When a single Re atom adsorbed on a suspended 2H-WS2 monolayer is calculated with r2SCAN+rVV10, the most stable charge state for EF at midgap is 0.00 e.